Simulation summary

At the optB88-vdW level, WMoN [P4/nmm] shows a ΔH<sub>f</sub> of -0.24 eV/atom.
According to DFT-LDA, AlB2N2P [I-4m2] (remark: doubtful: it includes the strain energy of another functional's geometry) has a ΔH<sub>f</sub> of -0.97 eV/atom.
According to BEEF-vdW, Pb<sub>2</sub>ZnO<sub>3</sub> [Immm] has a ΔH<sub>f</sub> of -1.05 eV/atom.
At the vdW-DF3-opt2 level, SrLaAg<sub>2</sub>As<sub>2</sub> [P-3m1] shows a ΔH<sub>f</sub> of -0.81 eV/atom.
According to DFT-LDA, Cu<sub>2</sub>TeBr<sub>6</sub> [R-3] (remark: doubtful: it includes the strain energy of another functional's geometry) has a ΔH<sub>f</sub> of -0.54 eV/atom.
At the SevenNet-0 (machine-learned potential) level, Rb<sub>2</sub>HOBr [P2<sub>1</sub>/m] shows a ΔH<sub>f</sub> of -1.55 eV/atom.
According to hybrid DFT (HSE06), TiNbAs [P4/nmm] (remark: doubtful: it includes the strain energy of another functional's geometry) has a ΔH<sub>f</sub> of -0.79 eV/atom.
According to rev-vdW-DF2, Mo<sub>3</sub>WS<sub>4</sub>Se<sub>4</sub> [P1] (remark: doubtful: it includes the strain energy of another functional's geometry) has a ΔH<sub>f</sub> of -0.82 eV/atom.